DFT results

| compound | symmetry | system | theory | remark | result |
|---|---|---|---|---|---|
| amorphous In-Ga-Zn-O (In:Ga:Zn = 2:1:1) | - | O atom (bonded to 1 In, 1 Ga and 1 Zn; to 2 In, 1 Ga and 1 Zn without the defect; 2.62 Å from the defect) at an O vacancy holding one H (charge -1; as H on metal; the missing O was bonded to 1 In, 1 Ga and 1 Zn; nearest metals In at 2.2 Å, In at 2.6 Å, Ga at 3.3 Å, Zn at 3.6 Å and Ga at 3.8 Å) | LAK on r2SCAN geometries | such values missed their lab check; a learned potential made the glass; it may ionize in a larger cell; metals trap two of the electrons, and in HSE06 such forms are almost never as stable as charge +1; includes a lasting rearrangement of the glass | C_Q(¹⁷O) 5.84 MHz |
| sublimation In2(dmae)2(Me)4(s) → In2(dmae)2(Me)4(g) | - | molecular crystal, space group Pccn, 4 formula units per primitive cell | rev-vdW-DF2 | this method missed its lab check on differences between like compounds; this functional's sublimation energies depend on the pseudopotentials | static-lattice sublimation energy 120.1 kJ mol⁻¹; estimated sublimation enthalpy ΔH_sub at 298 K (static ΔE_sub − 2RT) 115.1 kJ mol⁻¹; energy required to separate the crystal into isolated molecules frozen at their crystal geometry 125.5 kJ mol⁻¹; negative of the monomer deformation energy in the crystal (−E_def) -5.4 kJ mol⁻¹ |
| SH- and H-passivated Ge(100)-2×1 (one of each per dimer, SH lining one side of the row and H the other) | - | surface Ge atom (bonded to 4 Ge; 3.4 Å below the surface's top heavy atom; one of 8 alike) | r2SCAN+rVV10 | - | shortest Ge-Ge bond distance 2.45 Å; largest bonded Ge–Ge distance 2.47 Å |
| CH3C(O)O* on Rh(211) | - | - | RPBE//rev-vdW-DF2 | the same calculation in rev-vdW-DF2 missed its lab check | formation energy E_f with respect to gaseous CH4, H2O and H2 1.93 eV |
| HCOO on Ru(0001) | - | 1.02 nm² cell | rev-vdW-DF2 | a forced packing, past saturation | mean formation energy per adsorbate at 11.8 per nm², referenced to H2O(g), CH4(g) and H2(g) 1.81 eV |
| Si2N2O | Cmc21 | Ti on Si's site, charge -1, spin 1/2, about C1 symmetry, nucleus: Si with 1 O at 1.63 Å and 3 N at 1.67 to 1.74 Å, 3.02 Å from the atom with the most spin | r2SCAN on HSE06 geometries | the isotropic part lacks core polarization | isotropic part of the ²⁹Si hyperfine tensor -17.0 MHz; anisotropic ²⁹Si hyperfine constant b (A∥ = a + 2b) -1.24 MHz |
| bare Cu2O(111) | - | ordered monolayer of the thiol C6H6S (R-SH → RS* + H*, R = phenyl, H* on a surface anion), 3.23 molecules per nm², 1 per cell | rev-vdW-DF2 | this kind of calculation missed its lab check; a non-stoichiometric surface may be more stable; includes a rearrangement of the surface | coating thickness t (highest atom of the surface before coating to highest atom of the monolayer, H ignored) 4.1 Å |
| wurtzite GaN with 6.25% Zn on the cation sublattice compensated by V_N on 2.08% of N sites | - | stress-free, one quasi-random Ga45Zn3N47 cell | DFT-PBEsol | not checked against measurements | √(C33^D/ρ) 7.72 km s⁻¹ |
| ZrO2 in the amorphous state | - | reaction Zr-O + NH3 → Zr-NH2 + H-O of one molecule with one Zr-O bond, at one 2.03 Å bond picked for a low transition state, with the attacked Zr bonded to 7 O, and the leaving O to 3 Zr at angles of 106° and 110° to the bond | transition-state theory on r2SCAN+rVV10 | not checked against measurements; a learned potential made the glass; other bonds change too; the search is unsure in glasses with a metal; includes the molecule's move from another atom, where it may react more easily; the attacked bond doesn't fully break; no tunnelling or back reaction | log10 of the reaction rate constant k in s⁻¹ at 400 °C, starting from the molecular precursor state beside the bond 9.7; log10 of the reaction rate constant k in s⁻¹ at 900 °C, starting from the molecular precursor state beside the bond 11.2 |
| oxygen vacancy near the a-HfO2/a-InGaZnO4 interface | - | 0.0 Å into the amorphous HfO2 from interface 1, total charge +2, reaction: H in the O vacancy + H on a nearby anion → the vacancy + H2 | HISS | one path at one site in one model; may include a change elsewhere in the stack; the products have a lower arrangement; not checked against measurements | Ea,rev 0.70 eV; reaction energy, ΔE 0.99 eV |
| the Si-terminated fluorite NiSi2(111) / C11b WSi2(110) junction | - | listed from the bottom up, matched at 4:3 surface cells, strained by up to 1.6%, close-packed rows parallel | PBEsol + Landauer transport | the same calculation in r2SCAN missed its lab check on sharp joins of pure metals; an idealized interface; sensitive to the cell, as the crystal has few channels | RA product 5.77 fΩ m²; mode-averaged reflection probability of electrons injected from the bottom NiSi2 electrode 83.2 %; mean interface reflection probability for electrons from the upper WSi2 29.7 %; ballistic Landauer conductance per unit area 0.09777 ×10¹⁵ S/m² |
| Si0.5Ge0.5(100), with OH on each dimer's Si and H on its Ge, on alternate sides of the row | - | O atom (bonded to 2 Si of the surface; one of 3 alike) of reacted O3 (split into 3 × O (on Si)), coverage 0.82 per nm² | r2SCAN ΔSCF on r2SCAN+rVV10 geometries | one random arrangement of the alloy; other products may be lower | O 1s core ionization energy (relative to the vacuum level of the surface with no adsorbate, calibrated using one experimental peak) 535.48 eV |
| RuO4 on β-Si3N4(0001) with 6.0 F and 6.0 NH per nm² | - | coverage 0.67 per nm², intact | RPBE-D3//r2SCAN+rVV10 | not checked against measurements; the gap nearly closes, so it's sensitive to the cell and method | adsorbate binding energy Eb (more negative = stronger binding) -0.41 eV |
| gaseous Sn(NH2)4 | - | name: tetraamidotin | ωB97X-D3(BJ) | - | ZPVE 2.760 eV |
| crystalline germanium (Fd-3m) with 3.4×10²⁰ cm⁻³ of gallium impurities occupying 0.781% of the lattice sites | - | periodic array of neutral dopants, at the undoped r2SCAN lattice, no spin-orbit coupling, conduction band edge taken at L | TASK on r2SCAN geometries | not checked against measurements | penetration of the Fermi level into the valence band of the impurity-free host with as many holes in a uniform negative background 0.235 eV |
| amorphous In-Ga-Zn-O (In:Ga:Zn = 4:2:3) | - | In atom (bonded to 6 O; 3.51 Å from the defect) at an O vacancy holding one H (charge +1; as H on metal; the missing O was bonded to 1 In, 1 Ga and 2 Zn; nearest metals Zn at 1.8 Å, Zn at 2.1 Å, In at 2.5 Å, Ga at 2.9 Å and Zn at 3.4 Å) | DFT-r2SCAN | not checked against measurements; a learned potential made the glass; without the cell's charged background, about 0.2 eV higher per unit of positive charge; with the core hole its sign may differ | In 1s binding energy shift in the initial-state approximation, relative to the In mean in the pristine film 0.66 eV; initial-state indium 1s core-electron binding energy minus that of the same atom without the defect -0.03 eV |
| ThCr2Si2-type LaIr2Si2 | - | r2SCAN structure | r2SCAN with spin–orbit coupling + Boltzmann transport with a constant mean free path | the same calculation in r2SCAN missed its lab check; so anisotropic that a polycrystal's value can lie far from the mean | low-field ordinary Hall constant at 295 K for a field applied along the a direction (positive if hole-like) 4.34 ×10⁻¹⁰ m³/C; normal Hall coefficient at 295 K in a weak magnetic field parallel to c (negative for n-type conduction) 0.325 ×10⁻¹⁰ m³/C; low-field ordinary Hall constant at 295 K, averaged over field directions (positive if hole-like) 3.00 ×10⁻¹⁰ m³/C |
| methyl-terminated OSG (SiCOH) with Me/Si = 1.0 (Si22C22O33H66 cell) | - | one Ar atom, at one cell's lowest site, centred 2.87 Å from the nearest atom of the undisturbed glass, closest contact Ar to H 2.94 Å, at rest | r2SCAN+rVV10 | the glass is a bond-switching model | maximum guest harmonic frequency in the frozen-host approximation 60 cm^-1; 2nd highest harmonic frequency of the guest (host atoms fixed) 40 cm^-1; 3rd highest harmonic frequency from the guest-only partial Hessian 40 cm^-1 |
| isolated O⁰–Tc⁰ atom pair | - | lowest electronic state found, head-on collision, by centre-of-mass energy | scalar-relativistic MP2 | not checked against measurements | apsis of the collision at 1 eV 1.278 Å; apsis of the collision at 3 eV 1.241 Å; apsis of the collision at 10 eV 1.150 Å; apsis of the collision at 30 eV 1.010 Å; apsis of the collision at 100 eV 0.820 Å; apsis of the collision at 300 eV 0.641 Å |
| a-GaZnO (Ga:Zn = 1:5) | - | O atom (bonded to 4 Zn; 2.78 Å from the defect) at an O vacancy holding one H (charge -1; as H on metal; the missing O was bonded to 4 Zn; nearest metals Zn at 1.4 Å, Zn at 1.6 Å, Zn at 1.8 Å, Zn at 2.2 Å and Zn at 3.6 Å) | HSE06 on r2SCAN geometries | such values missed their lab check; a learned potential made the glass; metals trap two of the electrons, and in HSE06 such forms are almost never as stable as charge +1 | C_Q(¹⁷O) -2.25 MHz |
| hydrogen transfer from adsorbed CH2NH to the N-terminated ε-TaN(10-11) surface to form adsorbed CH2N | - | - | harmonic transition-state theory on optB88-vdW//rev-vdW-DF2 | the same calculation in rev-vdW-DF2 missed its lab check on barriers | log10 of the forward rate constant in s⁻¹ at 200 °C -1.6; log10 of the forward rate constant in s⁻¹ at 300 °C 1.0; log10 of the forward rate constant in s⁻¹ at 400 °C 2.8; log10(k_rev/s⁻¹) at 300 °C, per site at unit coverages -3.1; log10 γ at 300 °C, γ = reaction probability per gas-surface collision 0.0 |
| O vacancy with added N near the amorphous HfO2/amorphous In2O3 interface | - | 2.4 Å into the amorphous In2O3 from interface 1 | DFT-HSE06 | one site in one model; shallow levels aren't counted; includes a wider rearrangement of the stack | stable charge state q at EF = EV (amorphous In2O3) 4 e; equilibrium defect charge in the n-type limit, EF = EC of amorphous In2O3 2 e |
| gas-phase reaction MoCl3(OiPr)2 → MoCl2(OiPr)2 + Cl | - | - | CCSD(T)//PBE0-D3(BJ) | - | ΔH_diss(298 K) of the bond 270.1 kJ mol⁻¹ |
| AlN(0001) surface with three F atoms per four surface Al atoms | - | Al atom (in AlCl2; bonded to 2 Cl, and to 2 F of the surface) of reacted AlCl3 (split into AlCl2 (on Al and F) and Cl (on Al)), coverage 1.00 per nm² | r2SCAN ΔSCF on r2SCAN+rVV10 geometries | its lab check passed, but had no case like this; the slab has an unscreened polarization field; other products may be lower | final-state (screening) contribution to the Al 2p3/2 binding energy shift from the substrate line 0.83 eV |